Calculated properties

CrAsO4 (space group #14) was studied in r2SCAN+U, where its current spin polarization along the optimal direction equals 0.0 %, its maximum altermagnetic spin splitting equals 0.00 eV, its average altermagnetic spin splitting equals 0.000 eV and its energy of the lowest non-altermagnetic order relative to the lowest altermagnetic order equals -2.3 meV per magnetic atom.
Within DFT (r2SCAN), V(PO4)(OH) (space group #15) is found to have a current spin polarization along the optimal direction of 0.0 %, a maximum altermagnetic spin splitting of 0.00 eV, an average altermagnetic spin splitting of 0.000 eV and an energy of the lowest non-altermagnetic order relative to the lowest altermagnetic order of -3.1 meV per magnetic atom.
Within DFT (r2SCAN), Cu2FeSiS4 (space group Pmn21) is found to have a current spin polarization along the optimal direction of 0.0 %, a maximum altermagnetic spin splitting of 0.00 eV, an average altermagnetic spin splitting of 0.000 eV and an energy of the lowest non-altermagnetic order relative to the lowest altermagnetic order of -6.9 meV per magnetic atom.
Within r2SCAN+U+rVV10, MnGeO4 (space group #109) is found to have a current spin polarization along the optimal direction of 0.0 %, a maximum altermagnetic spin splitting of 0.00 eV, an average altermagnetic spin splitting of 0.000 eV and an energy of the lowest non-altermagnetic order relative to the lowest altermagnetic order of -2.5 meV per magnetic atom.
CsAgCuF5 (space group #15) was studied in DFT (r2SCAN), where its current spin polarization along the optimal direction equals 99 %, its maximum altermagnetic spin splitting equals 0.44 eV, its average altermagnetic spin splitting equals 0.108 eV and its energy of the lowest non-altermagnetic order relative to the lowest altermagnetic order equals 0.0 meV per magnetic atom.
Within r2SCAN+U, Ni2O3 (space group #167) is found to have a current spin polarization along the optimal direction of 0.0 %, a maximum altermagnetic spin splitting of 0.00 eV and an average altermagnetic spin splitting of 0.000 eV.
Rb2Mn3Te4 (space group #72) was studied in DFT (r2SCAN), where its current spin polarization along the optimal direction equals 0.0 %, its maximum altermagnetic spin splitting equals 0.00 eV, its average altermagnetic spin splitting equals 0.000 eV and its energy of the lowest non-altermagnetic order relative to the lowest altermagnetic order equals -106.6 meV per magnetic atom.
FeMoO4 (space group #2) was studied in r2SCAN+U, where its current spin polarization along the optimal direction equals 0.0 %, its maximum altermagnetic spin splitting equals 0.00 eV, its average altermagnetic spin splitting equals 0.000 eV and its energy of the lowest non-altermagnetic order relative to the lowest altermagnetic order equals 0.0 meV per magnetic atom.
Within DFT (r2SCAN), SrOsSiO5 (space group #15) is found to have a current spin polarization along the optimal direction of 0.0 %, a maximum altermagnetic spin splitting of 0.00 eV, an average altermagnetic spin splitting of 0.000 eV and an energy of the lowest non-altermagnetic order relative to the lowest altermagnetic order of -1.3 meV per magnetic atom.
K5CoO2Te (space group P4/mmm) was studied in r2SCAN+rVV10, where its current spin polarization along the optimal direction equals 0.0 %, its maximum altermagnetic spin splitting equals 0.00 eV and its average altermagnetic spin splitting equals 0.000 eV.
Within DFT (r2SCAN), LiMnO3 (space group #9) is found to have a current spin polarization along the optimal direction of 0.0 %, a maximum altermagnetic spin splitting of 0.00 eV, an average altermagnetic spin splitting of 0.000 eV and an energy of the lowest non-altermagnetic order relative to the lowest altermagnetic order of -125.9 meV per magnetic atom.
Within DFT (r2SCAN), Li3SrOsN3 (space group #148) is found to have a current spin polarization along the optimal direction of 0.0 %, a maximum altermagnetic spin splitting of 0.00 eV and an average altermagnetic spin splitting of 0.000 eV.
Within DFT (r2SCAN), KCuMnS2 (space group P42/mmc) is found to have a current spin polarization along the optimal direction of 0.0 %, a maximum altermagnetic spin splitting of 0.00 eV and an average altermagnetic spin splitting of 0.000 eV.
Within DFT (r2SCAN), CuO (space group #84) is found to have a current spin polarization along the optimal direction of 0.0 %, a maximum altermagnetic spin splitting of 0.00 eV and an average altermagnetic spin splitting of 0.000 eV.
NaPdCrF6 (space group #102) was studied in r2SCAN+U, where its current spin polarization along the optimal direction equals 0.0 %, its maximum altermagnetic spin splitting equals 0.00 eV, its average altermagnetic spin splitting equals 0.000 eV and its energy of the lowest non-altermagnetic order relative to the lowest altermagnetic order equals -2.3 meV per magnetic atom.
Within r2SCAN+rVV10, CoCrMoO6 (space group P42nm) is found to have a current spin polarization along the optimal direction of 0.0 %, a maximum altermagnetic spin splitting of 0.00 eV, an average altermagnetic spin splitting of 0.000 eV and an energy of the lowest non-altermagnetic order relative to the lowest altermagnetic order of 0.0 meV per magnetic atom.
Within DFT (r2SCAN), LiCuFeF6 (space group Pc) is found to have a current spin polarization along the optimal direction of 0.0 %, a maximum altermagnetic spin splitting of 0.00 eV, an average altermagnetic spin splitting of 0.000 eV and an energy of the lowest non-altermagnetic order relative to the lowest altermagnetic order of -0.6 meV per magnetic atom.
Within DFT (r2SCAN), CsAgF3 (space group I4/mcm) is found to have a current spin polarization along the optimal direction of 0.0 %, a maximum altermagnetic spin splitting of 0.00 eV and an average altermagnetic spin splitting of 0.000 eV.
Within r2SCAN+U, CrVO4 (space group #109) is found to have a current spin polarization along the optimal direction of 0.0 %, a maximum altermagnetic spin splitting of 0.00 eV, an average altermagnetic spin splitting of 0.000 eV and an energy of the lowest non-altermagnetic order relative to the lowest altermagnetic order of -47.5 meV per magnetic atom.
Within DFT (r2SCAN), La3RuO4N2 (space group #7) is found to have a current spin polarization along the optimal direction of 0.0 %, a maximum altermagnetic spin splitting of 0.00 eV, an average altermagnetic spin splitting of 0.000 eV and an energy of the lowest non-altermagnetic order relative to the lowest altermagnetic order of -4.4 meV per magnetic atom.
ScWO4 (space group #14) was studied in r2SCAN+U, where its current spin polarization along the optimal direction equals 0.0 %, its maximum altermagnetic spin splitting equals 0.00 eV, its average altermagnetic spin splitting equals 0.000 eV and its energy of the lowest non-altermagnetic order relative to the lowest altermagnetic order equals -1.3 meV per magnetic atom.
Within r2SCAN+U, Pb2NiWO6 (space group #225) is found to have a current spin polarization along the optimal direction of 0.0 %, a maximum altermagnetic spin splitting of 0.00 eV and an average altermagnetic spin splitting of 0.000 eV.
Mn2TiO6 (space group #136) was studied in r2SCAN+U, where its current spin polarization along the optimal direction equals 0.0 %, its maximum altermagnetic spin splitting equals 0.00 eV, its average altermagnetic spin splitting equals 0.000 eV and its energy of the lowest non-altermagnetic order relative to the lowest altermagnetic order equals -3.2 meV per magnetic atom.
Within DFT (r2SCAN), Na4CoO3 (space group #9) is found to have a current spin polarization along the optimal direction of 0.0 %, a maximum altermagnetic spin splitting of 0.00 eV, an average altermagnetic spin splitting of 0.000 eV and an energy of the lowest non-altermagnetic order relative to the lowest altermagnetic order of -0.8 meV per magnetic atom.
K2VBr4F2 (space group #139) was studied in r2SCAN+U+rVV10, where its current spin polarization along the optimal direction equals 0.0 %, its maximum altermagnetic spin splitting equals 0.00 eV and its average altermagnetic spin splitting equals 0.000 eV.
Within DFT (r2SCAN), FeGa2Se4 (space group #111) is found to have a current spin polarization along the optimal direction of 0.0 %, a maximum altermagnetic spin splitting of 0.00 eV and an average altermagnetic spin splitting of 0.000 eV.
Within r2SCAN+U+rVV10, CdI2-type TiCl2 (space group P-3m1) is found to have a current spin polarization along the optimal direction of 0.0 %, a maximum altermagnetic spin splitting of 0.00 eV and an average altermagnetic spin splitting of 0.000 eV.
Within DFT (r2SCAN), VOCl2 (space group #44) is found to have a current spin polarization along the optimal direction of 0.0 %, a maximum altermagnetic spin splitting of 0.00 eV and an average altermagnetic spin splitting of 0.000 eV.
Within r2SCAN+U, RbVF4 (space group #127) is found to have a current spin polarization along the optimal direction of 0.0 %, a maximum altermagnetic spin splitting of 0.00 eV, an average altermagnetic spin splitting of 0.000 eV and an energy of the lowest non-altermagnetic order relative to the lowest altermagnetic order of -5.9 meV per magnetic atom.
CrMnSi2P4 (space group Pc) was studied in DFT (r2SCAN), where its current spin polarization along the optimal direction equals 0.0 %, its maximum altermagnetic spin splitting equals 0.00 eV, its average altermagnetic spin splitting equals 0.000 eV and its energy of the lowest non-altermagnetic order relative to the lowest altermagnetic order equals -53.2 meV per magnetic atom.
VBrCl (space group I41md) was studied in r2SCAN+U, where its current spin polarization along the optimal direction equals 0.0 %, its maximum altermagnetic spin splitting equals 0.00 eV, its average altermagnetic spin splitting equals 0.000 eV and its energy of the lowest non-altermagnetic order relative to the lowest altermagnetic order equals -0.2 meV per magnetic atom.
Tl3FeCl5 (space group #140) was studied in r2SCAN+U, where its current spin polarization along the optimal direction equals 0.0 %, its maximum altermagnetic spin splitting equals 0.00 eV and its average altermagnetic spin splitting equals 0.000 eV.